DFT results

formula & symmetry & case & theory & remark & result & lab value \\
\hline
monoclinic Hf₅ZrC₄ & #12 & - & r2SCAN & - & unscreened plasma frequency ω_p from the r²SCAN functional 2.73 eV; r2SCAN square-wire resistivity ρ (w = 8 nm, T = 300 K) 60.5 μΩ-cm; r2SCAN electron-phonon resistivity at 77 K in the Ziman approximation 11.77 μΩ-cm; r2SCAN Drude scattering time τ at 300 K 7.7 fs; r2SCAN phonon-limited TCR at 300 K 0.418 % per K; resistivity anisotropy ρ_max/ρ_min (r2SCAN) 3.70 & - \\
rucklidgeite (PbBi₂Te₄) & - & - & r2SCAN+rVV10 & - & density ρ 7.78 g/cc; energy relative to the most stable decomposition products -2 meV/atom; atomization energy per atom 2.94 eV atom⁻¹ & density = 7.93 g/cm³ (trigonal, X-ray density) \\
orthorhombic CdGaPS & #29 & - & DD-RSH-CAM with spin-orbit coupling & - & calculated excess of the smallest direct bandgap over the fundamental bandgap at the DD-RSH-CAM level 0.00 eV & - \\
trigonal K₂TeO₃ & #147 & - & r2SCAN & - & m_h* along the heaviest direction 5.58 mₑ; VB1–VB2 splitting at the VBM 0.44 eV; minimum energy spacing between the highest and second-highest valence bands near the band edge 0.25 eV; splitting between the spin-up and spin-down valence band maxima 0.00 eV & - \\
triclinic TiICl₂ & #2 & - & r2SCAN+U+rVV10 & - & G 9 GPa; elastic modulus 22 GPa & - \\
trigonal Y₂HfN₃ & #164 & - & r2SCAN & - & bulk modulus B 204 GPa & - \\
rhombohedral Bi₆O₈S & #148 & - & r2SCAN & - & calculated band-gap energy 2.4 eV & - \\
La3BiO6 & R-3 & - & r2SCAN with the gap of HSE06, with independent particles & - & n_max at 532 nm 2.18 & - \\
tetragonal Cu₂BeGeSe₄ & #82 & - & r2SCAN, quasi-harmonic to first order & - & mean linear thermal expansion coefficient at 300 K from r2SCAN 10.2 ppm/°C; r2SCAN average linear TEC in the range 300–1000 K 11.1 ppm/°C; mode-averaged Grüneisen parameter at 300 K calculated with the r²SCAN functional 1.16; constant-volume thermal pressure coefficient at 300 K from the r2SCAN functional 2.16 MPa/K & - \\
tetragonal In₄As₃Te & #121 & (103) slab & r2SCAN+rVV10 & - & specific surface energy 0.6 J/m2 & - \\
monoclinic HfZrO₄ & #14 & (11-1) slab & r2SCAN & - & valence band maximum below the vacuum level 7.2 eV & - \\
orthorhombic FeNb₂O₆ & #60 & - & r2SCAN+U & the magnetic order is undecided & magnetic moment 0.0 μ_B/atom & - \\
orthorhombic La₃Al₂ & #71 & (112) slab & r2SCAN & - & work function Φ 3.1 eV & - \\
tetragonal CuZn₂GaTe₄ & #121 & - & HSE06 & - & HSE06 maximum zone-center phonon frequency without the non-analytical term correction 203 1/cm; HSE06 integrated intensity of the strongest infrared band 336 km/mol per formula unit; total IR intensity per unit volume (HSE06) 4.60 km/mol per Å³; HSE06 IR intensity ratio I_max/ΣI 32 % & - \\
orthorhombic In₂Ga₃As₃S₃ & #25 & - & MPB, on r2SCAN with the gap of HSE06 & - & min. pitch of two adjacent waveguides operating at 1550 nm 1337 nm & - \\
trigonal Fe₂Co₃Ge & #164 & (10-14) slab & r2SCAN & - & work function Φ 4.8 eV & - \\